AlIrCl6 (space group C2/m, No. 12), on the lattice of CoAlCl6
functional: r²SCAN+rVV10
mean distance to the nearest neighbour: 2.314 Å
mean distance from the Ir site to its 6 nearest neighbours: 2.341 Å